First-principles data

Compound & Symmetry & System & Method & Remark & Defect formation energy of the +6 charge state for EF at the valence band edge [eV] \\
\hline
ordered Ga0.125Al0.875N & Cm & P incorporated on the N sublattice (P_N), ordered alloy, substitution at a 2a site surrounded by 3 aluminum and 1 gallium atoms on average 1.91 Å away, atoms exchanged with the pure elemental phases & HSE06 & an unsure finite-size correction; not checked against measurements & 1.48 \\